DFT results

Compound & Symmetry & System & Method & Remark & Formation energy [eV/atom] \\
\hline
NaIF$_2$ & P6$_3$/mmc & - & r²SCAN & - & -1.90 \\
TaTi2Ni6Al3 & Immm & - & r²SCAN & - & -0.58 \\
LaYOs$_2$Ge$_2$Si$_4$ & Amm2 & - & GAM & - & -0.41 \\
ScInSb$_2$Se$_2$Te$_4$ & Pm & - & rVV10 & - & -0.49 \\
Hf2GaAl3 & R-3m & - & HSE06 & - & -0.50 \\
HfAl$_2$ & Cmmm & - & LAK & doubtful: it includes the strain energy of another functional's geometry & -0.44 \\
ordered AlSb$_{0.5}$As$_{0.5}$ & P$\bar{4}$m2 & superlattice period 4 + 4 & PBEsol & - & -0.25 \\
Ti$_4$CN$_2$O & P2/m & - & r²SCAN & - & -1.96 \\
Ba4P2IBr & P2/m & - & r2SCAN+D4 & - & -1.85 \\
SrAu$_2$CuGe & Imm2 & - & PET-MAD-S 1.6 (machine-learned potential) & - & -0.44 \\
BaLi$_3$ & Pmmm & - & MS-PBEl & - & 0.04 \\
W$_3$P & Pm$\bar{3}$n & - & r2SCAN+SOC & - & 0.28 \\
HfAuGa & F$\bar{4}$3m & - & PET-OMAD-S (machine-learned potential) & - & -0.51 \\
Lu3InS6 & R3 & - & SevenNet-0 (machine-learned potential) & - & -1.66 \\
La$_5$ScIn$_2$N$_2$ & I4/mmm & - & LDA & - & -1.03 \\
ordered W$_{0.5}$Mo$_{0.5}$Pt & Pmm2 & - & RPA@r2SCAN & - & -0.33 \\
Ta$_2$CrIr & P4/mmm & - & SevenNet-0 (machine-learned potential) & - & -0.43 \\
Al$_3$CoNi$_2$ & P4/mmm & - & PBEsol & - & -0.65 \\
PtCu & Pmma & - & PBEsol & - & -0.09 \\
Ba2Pt2Zn & R-3m & - & HSE06 & - & -0.70 \\
Sc$_3$HfZr$_2$P$_6$ & C2/m & - & r²SCAN & - & -1.62 \\
CaAuP & P63/mmc & - & HSE06 & doubtful: it includes the strain energy of another functional's geometry & -0.93 \\
ordered Cd$_{0.8}$Zn$_{0.2}$S & I$\bar{4}$m2 & - & rev-vdW-DF2 & - & -0.73 \\
Sr$_2$CN$_2$Cl$_2$ & C2/m & - & N12 & - & -1.53 \\